Calculations on ordered ZnS0.5Se0.5 [No. 156] (ε_[0001] = +1%, uniaxial) with MACE-MPA-0 (machine-learned potential) yield a volume per atom of 22.1 Å³ per atom. With PBE+U, we obtain for Sr2Ca2Ni3F14 [No. 189] a volume per atom of 13.2 Å³ per atom. With Tersoff (force field), we obtain for 2H-Si0.5Ge0.5 (ε_[11-20] = -2.4%, uniaxial) a volume per atom of 21.0 Å³ per atom. Calculations on alpha-LiFeO2-type lithium indate (+1.2% biaxial strain parallel to (100)) with PET-OMat-S (machine-learned potential) yield a volume per atom of 11.5 Å³ per atom. Calculations on ordered Ta0.5Nb0.5Co2 [No. 216] (ε_[001] = -0.8%, uniaxial) with PET-OMat-S (machine-learned potential) yield a volume per atom of 12.6 Å³ per atom. Calculations on B1 cerium monoantimonide (+1% biaxial strain parallel to (001)) with SevenNet-0 (machine-learned potential) yield a volume per atom of 32.9 Å³ per atom. Calculations on ZnCd2S2Se [No. 156] with PBE yield a volume per atom of 25.2 Å³ per atom. Calculations on RuPdCo2Ge4 [No. 6] with PBE yield a volume per atom of 14.6 Å³ per atom. With CHGNet 0.3.0 (machine-learned potential), we obtain for Li2HfWO6 [No. 5] (ε_[001] = +0.8%, uniaxial) a volume per atom of 12.8 Å³ per atom. Calculations on CdN2 [No. 139] with r²SCAN yield a volume per atom of 53.1 Å³ per atom. Calculations on Cu4O2SeS [No. 3] (-1.5% biaxial strain parallel to (001)) with PBEsol yield a volume per atom of 13.9 Å³ per atom. Calculations on BaIn2SiGe [I4mm] with SevenNet-0 (machine-learned potential) yield a volume per atom of 27.2 Å³ per atom.